Computed values

ScBi2Na3S6 (space group C2/m, monoclinic); r2SCAN; formation enthalpy: -1.25 eV atom⁻¹
Ba2SrAl2Si2 (space group Immm); r2SCAN; formation enthalpy: -0.47 eV atom⁻¹
half-Heusler BiNiDy; r2SCAN; formation enthalpy: -0.78 eV atom⁻¹
W13Ta3 (space group Amm2, orthorhombic); r2SCAN; formation enthalpy: -0.07 eV atom⁻¹